Simulation summary

formula, system, theory, remark, result
aqueous cleavage of the Ti-O bond of Ti(OH)3-OSi(OH)3 (a cluster model of a silicate of Ti) by acid hydrolysis with H3O⁺, "3 additional explicit water molecules, 1 M etchant, hydrolysis", ωB97M-V/SMD//B3LYP-D4, "this method missed its lab check; includes the metal's uptake of water; the metal may hold too few waters; forms with a further bridge, which can be much lower, were left out", "Gibbs energy of the reactant complex relative to the separated reactants (25 °C) 0.1 kJ/mol; Gibbs energy of the transition state relative to the separated reactants (Ti-O breaks, 25 °C) 32.3 kJ/mol; Gibbs energy of the product complex relative to the separated reactants (25 °C) 25.9 kJ/mol"
the aqueous cleavage of the Ti-N bond of Ti(NH2)3-NHTi(NH2)3 (a cluster model of a nitrogen-rich nitride of Ti) by HF, "3 further explicit waters, etchant at 1 mol/L, a path on which the metal first binds the new group", ωB97M-V/C-PCM//B3LYP-D4, "this method missed its lab check; includes the metal's uptake of water; the metal may hold too few waters; forms with a further bridge, which can be much lower, were left out", "Gibbs energy of the reactant complex relative to the separated reactants (25 °C) -352.2 kJ/mol; Gibbs energy of the first transition state relative to the separated reactants (Ti-F forms, 25 °C) -351.4 kJ/mol; Gibbs energy of the intermediate relative to the separated reactants (with the bond whole and a new group other than water on the metal, 25 °C) -397.2 kJ/mol; Gibbs energy of the second transition state relative to the separated reactants (Ti-N breaks, 25 °C) -367.8 kJ/mol; Gibbs energy of the product complex relative to the separated reactants (25 °C) -372.1 kJ/mol"
"aqueous cleavage of the In-O bond of In(OH)2(H2O)-OGa(OH)2(H2O) (a cluster model of an oxide of In, Ga, Zn or Sn, such as IGZO or ITO) by F⁻", "3 added explicit waters, c(etchant) = 1 mol/L, via initial addition of the new group to the metal", r2SCAN-D4/SMD//B3LYP-D4, "this method missed its lab check; includes the metal's uptake of water; the metal may hold too few waters; forms with a further bridge, which can be much lower, were left out", "Gibbs energy of the reactant complex relative to the separated reactants (25 °C) -37.5 kJ/mol; Gibbs energy of the first transition state relative to the separated reactants (In-F forms, 25 °C) -12.3 kJ/mol; Gibbs energy of the intermediate relative to the separated reactants (with the bond whole and a new group other than water on the metal, 25 °C) -49.7 kJ/mol; Gibbs energy of the second transition state relative to the separated reactants (In-O breaks, 25 °C) -21.6 kJ/mol; Gibbs energy of the product complex relative to the separated reactants (25 °C) -29.7 kJ/mol"
aqueous reaction in which the HO₂⁻ anion oxidizes the germanium–silicon bond of the SiGe model cluster GeH₂(SiH₃)-SiH₃, "6 additional explicit water molecules, 1 M etchant, stepwise oxidation", r2SCAN-D4/SMD//B3LYP-D4, this method missed its lab check, "Gibbs energy of the reactant complex relative to the separated reactants (25 °C) 19.3 kJ/mol; Gibbs energy of the first transition state relative to the separated reactants (Si-O forms, 25 °C) 34.8 kJ/mol; Gibbs energy of the intermediate relative to the separated reactants (with the bond whole, 25 °C) 17.0 kJ/mol; Gibbs energy of the second transition state relative to the separated reactants (Ge-O forms, Ge-Si breaks, O-O breaks and H transfer, 25 °C) 21.9 kJ/mol; Gibbs energy of the product complex relative to the separated reactants (25 °C) -408.6 kJ/mol"